Calculated properties

BEEF-vdW run on In5ZnRh2 (P4_2/m), neutral C_i center, 32-atom host supercell finished: density of states within about 0.4 eV of the Fermi level = 0.302 states/eV per atom
HSE06 hybrid DFT run on Sn4Pt2Ir (10-11) surface (R-3m), 10.9 Å thick film finished: work function = 4.32 eV
HSE06 hybrid DFT run on CuPd2Zr (100) surface (I4/mmm), 3.9 Å thick film finished: work function = 4.10 eV
PET-OMat-S (machine-learned potential) run on hexagonal LaH3O3 (P63/m), (0001) surface, 5.7 Å film finished: surface energy = 0.53 J/m²
SevenNet-l3i5 (machine-learned potential) run on Ca4CdO5 (C2/m) finished: bulk modulus = 105 GPa
DFT (PBEsol) run on ordered Ag2Se0.25Te0.75 (P1), neutral V_Ag center (next to 3 Ag and 3 Te), 24-atom cell, chemical potentials of the pure elements finished: formation energy = 0.31 eV
r²SCAN+SOC run on GeSb3 (R-3m) finished: formation energy = 0.11 eV per atom
SOGGA run on Mn2FeGa (Fm-3m), (110) surface, 6.1 Å film (remark: doubtful: it includes the strain energy of another functional's geometry) finished: surface energy = 2.37 J/m²